DFT results

We ran r2SCAN+rVV10 on the band of the bend of SiH bonded to three Si (8 modes per cell) at the reacting site after the step SiCl4(g) → SiCl3* + Cl* (at two bonded surface atoms (bare Si and bare Si)) on otherwise H-covered Si(110) (1.3 nm² cell) (remark: not checked against measurements; the product may have lower forms) and found that its IR intensity per cell from the dynamic dipole normal to the surface is 4.3 km/mol. When W_2 cluster on the buckled-dimer p(2×2) reconstruction of clean Si0.5Ge0.5(100) (lowest form found, including any reaction with the surface) is calculated with rev-vdW-DF2 (remark: the same calculation in r2SCAN+rVV10 missed its lab check; may include a change of the surface itself; it reacts with the surface, and a lower structure may well be missing), the average adatom–adatom binding energy per atom of the cluster, isolated-adatom reference (positive = attractive) is 0.76 eV. We ran RPBE//rev-vdW-DF2 on the reaction CH3CH2OH* → CH2CH2OH* + H* on Rh(111) precovered with 2.5 Me-amd per nm² (1.57 nm² cell, Me-amd: N,N'-dimethylacetamidinate) (remark: it binds differently on the clean surface; the clean surface's cell may differ in width) and found that its TS energy shift, covered minus clean surface, gas-referenced is 0.48 eV. When SiHCl3 adsorbed on an amorphous Al2O3 surface carrying 7.2 F per nm² (coverage 0.90 per nm², reacted: split into SiHCl2 (on O) and Cl (on Al), 1 Si-Cl bond opened) is calculated with RPBE-D3//r2SCAN+rVV10 (remark: not checked against measurements; one small patch, and a learned potential made the glass; the surface is metastable, as it has a lower form; other products may be lower), the ΔE_ads, reactive, from the gas phase (exothermic < 0) is -1.09 eV.